HSE06 on r2SCAN geometries gives an O atom (neighbours Ga at 1.85 Å (which has 4 O), Ga at 1.85 Å (4 O), Ga at 1.97 Å (5 O); 2.5 Å from the defect) at an O vacancy (charge 0; the missing O was bonded to 3 Ga; nearest metals Ga at 1.5 Å, Ga at 2.0 Å, Ga at 2.1 Å, In at 3.5 Å and Ga at 3.7 Å) in amorphous ternary oxide containing indium and gallium in a mole ratio of 1 to 5 (remark: such values missed their lab check; a learned potential made the glass; the sign means little, as η is near 1) a ¹⁷O quadrupolar coupling constant C_Q of 6.05 MHz and a quadrupolar asymmetry parameter ηQ of 0.90.

LAK on r2SCAN geometries predicts that an O atom (bonded to 3 In and 1 Ga at 1.85 to 2.40 Å) in amorphous In-Ga oxide (In:Ga = 2:1) (defect-free, quenched sample 6) (remark: such values missed their lab check; a learned potential made the glass) has a ¹⁷O quadrupolar coupling constant C_Q of 2.09 MHz.

r2SCAN gives an O atom (bonded to 3 Ga; 3.09 Å from the defect) at interstitial H (charge +1; as a hydroxyl; nearest metals Ga at 2.3 Å, Ga at 2.5 Å, Ga at 2.6 Å, In at 2.8 Å and In at 2.9 Å) in amorphous ternary oxide containing indium and gallium in a mole ratio of 1 to 2 (remark: such values missed their lab check; a learned potential made the glass) a ¹⁷O quadrupolar coupling constant C_Q of 5.37 MHz and a quadrupolar asymmetry parameter ηQ of 0.43.

LAK on r2SCAN geometries gives an O atom (bonded to 3 Ga at 1.85 to 1.89 Å) in amorphous Ga-Zn oxide (Ga:Zn = 5:1) (defect-free, quenched sample 5) (remark: such values missed their lab check; a learned potential made the glass) a ¹⁷O quadrupolar coupling constant C_Q of 5.23 MHz.